| Compound | Symmetry | Case | Theory | Remark | Result |
|---|---|---|---|---|---|
| PbNi2Sn2O7 | I4/mmm | on the lattice of BaNi2Sn2O7 | PBEsol+U | - | magnetic moment 0.3 Bohr magnetons per atom |
| PbCdSTe | R3m | - | BEEF-vdW | - | formation energy -0.5 eV/atom |
| ordered Sn0.5Ge0.25Si0.25 | P3m1 | - | PET-MAD-S 1.6 (machine-learned potential) | - | formation energy 0.1 eV/atom |
| CsRb3Cu2O4 | Amm2 | - | BEEF-vdW | doubtful: it includes the strain energy of another functional's geometry | formation energy -1.1 eV/atom |
| Zn3Sc2Os | P4/mmm | - | r2SCAN+SOC | - | formation energy -0.3 eV/atom |
| HfTiIr4Zn2 | P4/mmm | - | PBEsol | - | elastic constant C33 329.0 GPa; elastic constant C44 138.8 GPa; isotropic Poisson ratio (VRH) 0.314; longitudinal wave speed cL in a polycrystal 4.865 km s⁻¹; aggregate shear-wave velocity VS 2.535 km s⁻¹; Debye temperature from elastic constants 346.1 K |
| Mg3Ru2Ag | P4/mmm | - | AM05 | - | magnetic moment 0.2 Bohr magnetons per atom |
| Sn3NiN | Cmcm | - | optB88-vdW | - | density of states N(E) averaged over approximately EF ± 0.2 eV 0.386 states/eV per atom |
| CaZnGa4O8 | F-43m | - | WC | doubtful | harmonic average of the effective mass of holes over crystal directions 3.961 mₑ |
| ordered In0.25Ga0.75Sb | R3m | - | PBEsol | - | formation energy -0.1 eV/atom |
| RbNaAuBi | Ama2 | - | r2SCAN | - | cell volume per atom 34 Å3/atom |
| TiVCo2As2 | P-4m2 | - | PBEsol | - | aggregate shear-wave velocity VS 3.417 km s⁻¹; Debye temperature from elastic constants 472.6 K |
| CaGa2P2O7 | R32 | in the CaGa2As2O7 lattice | PBEsol | - | lowest q = 0 optical phonon frequency ν_opt (minus sign if imaginary) 10.27 cm^-1 |
| BaSrGe4P4 | P2/m | - | r2SCAN+rVV10 | - | calculated density 4.701 g/cc; nearest-neighbor distance averaged over all atoms 2.631 Å; a-axis length 6.750 Å; lattice constant b 3.904 Å; c 8.858 Å; β (conventional cell) 104.6 ° |
| Ba3Sc2Cu2O5Te2 | I4/mmm | - | HSE06 | without LO-TO splitting | maximum zone-center phonon frequency (no LO-TO splitting) 733 cm^-1 |
| CsRbP2F8 | C2 | on the lattice of CsRbAs2F8 | r2SCAN | - | lowest q = 0 optical phonon frequency ν_opt (minus sign if imaginary) 34.79 cm^-1; average high-frequency dielectric constant 2.023; directionally averaged long-wavelength refractive index 1.422 |
| Mg3Zn3S2Se2Te2 | C2 | - | mBEEF | doubtful: it includes the strain energy of another functional's geometry | Mg3SSeTe–Zn3SSeTe mixing energy (Imm2 endmembers as reference) -19.52 meV per atom |
| enargite-type Cu3PS4 | - | - | r2SCAN | - | lowest q = 0 optical phonon frequency ν_opt (minus sign if imaginary) 67.97 cm^-1; average high-frequency dielectric constant 8.653; directionally averaged long-wavelength refractive index 2.942 |
| Sn4Ge3Pb2Si | R3m | - | r2SCAN | - | formation energy 0.2 eV/atom |
| Nb4B2SnS | P-6m2 | - | HSE06 | - | bulk elastic modulus 180 GPa |
| BaSrAuSb | F-43m | - | r2SCAN+rVV10 | - | cell volume per atom 32 Å3/atom |
| Mg2Nb2O7 | C2/m | - | PBEsol | - | calculated E_gap 3.4 eV |
| Hf2Si | I4/mcm | +2% uniaxial strain along [110] | AM05 | - | cell volume per atom 18 Å3/atom |
| SrCaAgBi | F-43m | - | PBEsol | - | bulk elastic modulus 39 GPa |